Calculated properties

| crystal | symmetry | functional | remark | result |
|---|---|---|---|---|
| monoclinic Ag2HgGeTeSe3 | Cm | r²SCAN with spin–orbit coupling | The undoped crystal's own electrons and holes change the coefficient by 10 μV/K or more up to 10¹⁹ per cm³ at 300 K, up to 10²⁰ at 600 K and up to 10²⁰ at 900 K, and the second set's often at heavier doping and lower temperature too. Those values, of which some even have their sign reversed, hang on the gap, and on giving electrons and holes the same relaxation time. r2SCAN usually makes a gap too narrow. HSE06 gives these bands a gap of 0.35 eV | undoped Seebeck coefficient (best conducting, 300 K) -5 μV/K; undoped Seebeck coefficient (best conducting, 600 K) 19 μV/K; undoped Seebeck coefficient (best conducting, 900 K) 11 μV/K; undoped Seebeck coefficient (second, 300 K) -84 μV/K; undoped Seebeck coefficient (second, 600 K) -73 μV/K; undoped Seebeck coefficient (second, 900 K) -93 μV/K |
| cubic antiperovskite Ca3GeO | - | r²SCAN with spin–orbit coupling | The undoped crystal's own electrons and holes change the coefficient by 10 μV/K or more up to 10¹⁹ per cm³ at 600 K and up to 10¹⁹ at 900 K, and the second set's often at heavier doping and lower temperature too. Those values hang on the gap, and on giving electrons and holes the same relaxation time. r2SCAN usually makes a gap too narrow. HSE06 gives these bands a gap of 0.44 eV | undoped Seebeck coefficient (300 K) -23 μV/K; undoped Seebeck coefficient (600 K) 14 μV/K; undoped Seebeck coefficient (900 K) 34 μV/K |
| monoclinic ordered Cd0.5Zn0.5Te | Cm | HSE06 with spin–orbit coupling | - | undoped Seebeck coefficient (best conducting, 900 K) -522 μV/K; undoped Seebeck coefficient (second, 900 K) -568 μV/K; undoped Seebeck coefficient (third, 900 K) -574 μV/K |
| orthorhombic CuPtGaO4 | Imma | HSE06 with spin–orbit coupling | - | undoped Seebeck coefficient (a, 900 K) -719 μV/K; undoped Seebeck coefficient (b, 900 K) -728 μV/K; undoped Seebeck coefficient (c, 900 K) -742 μV/K |